Fe₄Ti₂SiGe (P4/mmm), 3/3 SL; r2SCAN; hole mass (harmonic mean over directions): 0.442 m_e
LiCuSiS₃ (P1), 1/1 SL; TASK (remark: doubtful); hole mass (harmonic mean over directions): 0.923 m_e